{"compound": "clean GaN(10-10) surface", "system": "surface Ga atom (bonded to 3 N, and to Cl of the adsorbate; 0.1 Å below the adsorbate-free surface's top heavy atom) beside reacted AlMe2Cl (split into CH3AlCl (on Ga and N) and CH3 (on Ga)), coverage 1.01 per nm²", "method": "r2SCAN+rVV10", "remark": "other products may be lower", "shortest bond length Ga-N [Å]": 1.83, "longest bond length Ga-N [Å]": 1.94, "bond length Ga-Cl (to the adsorbate) [Å]": 2.47}